DFT results

| compound | space group | case | method | remark | result |
|---|---|---|---|---|---|
| c-BN | - | carbon on the boron site complexed with carbon on the boron site (CB–CB), charge +1, spin 1/2, about Cs symmetry, nucleus: B with 4 N at 1.54 to 1.60 Å, 2.55 Å from the atom with the most spin, mean of 2 alike | HSE06 | in a test radical the isotropic part was over 25% off the all-electron value | isotropic component of the boron-11 hyperfine interaction 5.12 MHz; A_dip(¹¹B) (A∥ = A_iso + 2A_dip) 1.21 MHz |
| 3C-SiC | F-43m | B on Si's site next to a vacancy of Si, 3C polytype, charge -1, spin 1, about Cs symmetry, nucleus: B with 4 C at 1.66 to 1.79 Å, part of the defect, 4.96 Å from the atom with the most spin | r2SCAN on HSE06 geometries | the ground state is unsure; may be spin-contaminated; in a test radical the isotropic part was over 25% off the all-electron value | isotropic component of the boron-11 hyperfine interaction 8.26 MHz; A_dip(¹¹B) (A∥ = A_iso + 2A_dip) -0.62 MHz |
| AlN | - | boron on the aluminum site complexed with carbon on the nitrogen site (BAl–CN), charge +2, spin 1/2, about Cs symmetry, nucleus: B with 2 N at 1.50 to 1.51 Å and 1 C at 1.54 Å, part of the defect, 1.54 Å from the atom with the most spin | PBEsol on HSE06 geometries | - | isotropic component of the boron-11 hyperfine interaction -18.2 MHz; A_dip(¹¹B) (A∥ = A_iso + 2A_dip) 1.78 MHz; ¹¹B quadrupolar coupling constant CQ 4.18 MHz; site spin magnetisation (Voronoi-cell integration) -0.001 electrons |
| hafnon (HfSiO4) | - | boron on the silicon site complexed with an oxygen vacancy defect (BSi–VO), charge +2, spin 1/2, about Cs symmetry, nucleus: B with 3 O at 1.34 to 1.41 Å, part of the defect, 1.41 Å from the atom with the most spin | HSE06 | in a test radical the isotropic part was over 25% off the all-electron value | isotropic component of the boron-11 hyperfine interaction -27.0 MHz; A_dip(¹¹B) (A∥ = A_iso + 2A_dip) 4.57 MHz |